DFT results

Compound  Space group  System  Method  Remark  Calculated VBM–CBM gap [eV]  measured
AuCl6Cs  R-3  -  HSE06  -  2.35  -
orthorhombic Ag3Sn  -  +1.5% [010] uniaxial strain, lateral dimensions fixed  HISS  -  0.00  unstrained Ag3Sn (Pmmn): band gap 0 eV (a metal, no gap)
MgPd2Zr  Fm-3m  -  rSCAN  -  0.00  -
ZnV2Ga4  I4/mmm  on the lattice of MgV2Ga4  HSE06  -  0.00  -
CaCo2O6  P-31m  under uniaxial strain of +1.5% in the [11-20] direction  HSE12s  doubtful  1.78  -
HfO7Ta2  Pa-3  -  HISS  -  6.69  -
rock-salt ScN  Fm-3m  -  HISS  -  1.47  band gap 0.9 eV
As2GaIn4P3  Imm2  -  HISS  -  1.32  -